First-principles data

compound	space group	method	average distance from As to its 6 nearest neighbors [Å]
Sr4Hf4Pb4BiAs	P1	GGA-PBE	2.965